{"compound": "Cl5InMg", "space_group": "Immm", "method": "DFT (PBEsol)", "calculated minimum direct band gap [eV]": 1.979}
{"compound": "CHf2Se MAX phase", "system": "(0001)-plane biaxial strain: +0.8%", "method": "DFT (PBEsol)", "mean atomic volume [Å³ per atom]": 15.7}